We ran r2SCAN+rVV10 on SnCu4Te4 in C2/m, monoclinic and found that its volume is 23.5 Å³/atom.

When In3ScO6 in P-1, triclinic is calculated with r2SCAN, the volume is 12.1 Å³/atom.